First-principles data

Calculations on [Y(C6H5O7)(H2O)5] in aqueous solution (dodecahedral, singlet, ligand bound by 1 alcohol OH and 2 carboxyl O, protonated at coordinated alcohol O; ligand, in any protonation state: citrate) with B3LYP-D4/C-PCM with no outer waters yield a shortest bond length from Y to the ligand's carboxyl O of 2.294 Å, a longest bond length from Y to the ligand's carboxyl O of 2.299 Å, a bond length from Y to the ligand's alcohol OH of 2.382 Å, a shortest bond length from Y to water of 2.402 Å and a longest bond length from Y to water of 2.458 Å.